Calculated properties

Calculations on NiAg2Cu4 (11-20) [R3m] (t_film = 6.6 Å) with r2SCAN+rVV10 yield a D(E) averaged from about 0.2 eV below to about 0.2 eV above EF of 0.393 states/eV per atom, a spin polarization near the Fermi level of -20.68 % and a largest local magnetic moment (spin contribution) of 0.887 Bohr magnetons.